Calculated properties

Q: What does r²SCAN give for Pt2Be (space group Pnma)?
A: The formation energy is -0.52 eV/atom.

Q: What does GGA-PBEsol give for the Li-Rh-Bi compound Li2RhBi (space group No. 216)?
A: The formation energy is -0.37 eV/atom.

Q: What does r²SCAN give for EuAg4Sb2 (europium silver antimonide) (space group No. 166)?
A: The formation energy is -0.37 eV/atom.

Task: estimate the r²SCAN result for BaThPd2P2 (barium thorium palladium phosphide) (space group No. 194).
Answer: formation energy -1.30 eV/atom

Task: estimate the r²SCAN result for the La-Dy-Al-Sn compound La10Dy2Al3Sn (space group No. 6).
Answer: formation energy -0.32 eV/atom

Task: estimate the GGA-PBEsol result for BaMgGe2 (barium magnesium germanide) (space group No. 62).
Answer: formation energy -0.54 eV/atom

Q: What does r2SCAN+rVV10 give for CsGe4(SeH)3Se7 (space group R3)?
A: The formation energy is -0.34 eV/atom.

Task: estimate the r2SCAN+rVV10 result for Rb2AgBr3 (rubidium silver bromide) (space group No. 62).
Answer: formation energy -1.48 eV/atom